{"formula": "BiO(PO4)", "sg": "P2_12_12_1", "xc": "r²SCAN", "D_calc [g/cm³]": 5.18, "energy relative to competing phases [meV per atom]": 249, "cohesive energy [eV atom⁻¹]": 4.38}
{"formula": "Zn2HfO4", "sg": "C2/m", "case": "temperature: 300, mass of: Zn, mass: 24.3", "xc": "Boltzmann equation in r²SCAN, with Zn's mass set to 24.3", "Tr(κ_ph)/3 at T = 300 K from the phonon Boltzmann equation at the r2SCAN level, with one atomic species assigned a different mass [W/m·K]": 15.17, "lattice thermal conductivity along the most conductive direction at 300 K (BTE, r2SCAN, atomic mass of one element changed) [W/m·K]": 23.00, "smallest principal component of the lattice thermal conductivity tensor at 300 K from the Boltzmann transport equation with r²SCAN and a modified mass for one element [W/m·K]": 8.84, "r2SCAN-BTE phonon thermal conductivity anisotropy factor (highest/lowest direction) at 300 K after changing the atomic mass of one element": 2.60, "mean phonon thermal conductivity of the isotopically pure crystal at 300 K from the Boltzmann transport equation in r2SCAN, with the mass of one element altered [W/m·K]": 15.30, "average phonon linewidth-to-frequency ratio at 300 K from the r2SCAN Boltzmann transport equation with the mass of one element modified [%]": 1.99}
{"formula": "ZnRuO4", "sg": "P2/c", "xc": "r²SCAN", "computed direct band gap [eV]": 0.17}
{"formula": "Ti8O13", "sg": "R-3", "xc": "r²SCAN", "D_calc [g/cm³]": 4.08, "energy relative to competing phases [meV per atom]": 29, "cohesive energy [eV atom⁻¹]": 6.73}
{"formula": "Ca3NiGe3", "sg": "C2/m", "xc": "r²SCAN", "magnetic moment [Bohr magnetons per atom]": 0.00}
{"formula": "La2SiP", "sg": "Cmcm", "xc": "r²SCAN", "V/N [Å^3/atom]": 27.4}
{"formula": "Fe3Al", "sg": "Fm-3m", "case": "(210) surface", "xc": "r²SCAN", "surface energy γ [J/m^2]": 2.20}
{"formula": "TlIn4", "sg": "I4/m", "xc": "r²SCAN+rVV10", "magnetic moment [Bohr magnetons per atom]": 0.00}
{"formula": "(102)-oriented LiCaAs surface", "sg": "Pnma", "xc": "r²SCAN+rVV10", "surface energy γ [J/m^2]": 0.96}
{"formula": "CaNbN2", "sg": "R-3m", "xc": "r²SCAN", "ΔE_f [eV atom⁻¹]": -1.38}
{"formula": "PbIn2S4", "sg": "Pnma", "xc": "HSE06", "smallest HSE06 direct gap between the first and second conduction bands near the band edge (up to 5 eV) [eV]": 0.00}
{"formula": "CeCr(BO3)2", "sg": "R-3", "xc": "r²SCAN+U", "D_calc [g/cm³]": 4.71, "energy relative to competing phases [meV per atom]": 7}